Compound  Symmetry  Case  Method  Energy of cohesion [eV atom⁻¹]  experimental value
lawsonite (CaAl2Si2O7(OH)2·H2O)  Cmcm, no. 63  -  DFT (r2SCAN)  5.53  -
halite (table salt)  -  on the r2SCAN structure  RPA  3.23  cohesive energy = 3.25 eV per atom (rock-salt)
CsCl-type ScAl  -  -  DFT (r2SCAN)  4.28  -
La-Rh compound LaRh  Cmcm, no. 63  -  DFT (r2SCAN)  5.45  -
rutile stannic oxide  P42/mnm, no. 136  -  r2SCAN+rVV10  5.01  cohesive energy = 1370 kJ/mol (tetragonal, atomization energy at 0 K)
F12 H24 N6 O12 S3 Sb4  P3, no. 143  -  r2SCAN+rVV10  3.81  -
9R-barium ruthenate  -  -  r2SCAN+rVV10  5.60  -
thallium tantalum sulfide (TlTaS3)  Pnma, no. 62  -  DFT (r2SCAN)  4.74  -
LiMnPO4  Pnma  -  DFT (r2SCAN)  5.23  -
B27 titanium monosilicide  -  -  DFT (r2SCAN)  5.47  -
rock-salt silver(I) bromide  -  -  r2SCAN+rVV10  2.76  cohesive energy = 118.7 kcal/mol (NaCl type)
A15 trichromium silicide  -  -  r2SCAN+rVV10  4.20  -
double perovskite Ca2AlNbO6  -  -  r2SCAN+rVV10  6.55  -
B2 IrAl  Pm-3m, no. 221  -  DFT (r2SCAN)  6.39  -
TeCl4 (tellurium tetrachloride)  C2/c, no. 15  -  DFT (r2SCAN)  2.23  cohesive energy = 2.11 eV per atom (heats of formation)
Cd2SiO4  Fddd  -  DFT (r2SCAN)  4.67  -
Li2WO4 (lithium tungsten oxide)  R-3, no. 148  -  r2SCAN+rVV10  5.71  -
AlB2-type CrB2  P6/mmm  on the r2SCAN structure  RPA  5.27  -
YbP  Fm-3m  -  DFT (r2SCAN)  4.15  -
CaAl4O7 (CA2)  C2/c, no. 15  on the r2SCAN structure  diffusion Monte Carlo  6.34  -
AlI3  P21/c  -  r2SCAN+rVV10  2.76  cohesive energy = 2.46 eV per atom (heats of formation)
Li2SO4·H2O  P21, no. 4  -  DFT (r2SCAN)  4.24  -
rubidium copper titanium sulfide (Rb2Cu2TiS4)  P42/mcm, no. 132  -  DFT (r2SCAN)  4.10  -
lanthanum germanide (La5Ge3)  P63/mcm, no. 193  -  DFT (r2SCAN)  4.73  -